Calculated properties

compound	system	theory	remark	length of the new H-Ge bond in the product [Å]	length of the new Si-Ge bond in the product [Å]
Ge(001)-(2×1), bare except at the reaction site	reaction SiH2CH3* → SiH(CH3)* + H* (decomposition of an adsorbed fragment; the group's H moves to a surface Ge atom that is bonded to its site, and its Si atom bonds to a surface Ge atom that is bonded to its site) at neighbouring atoms of two dimers in one row (Ge-SiH2CH3 and Ge-H), 2.56 nm² cell	r2SCAN+rVV10	a state with two lone dangling bonds may have a lower, spin-polarized form; the reference surface relaxed to a lower form	1.55	2.39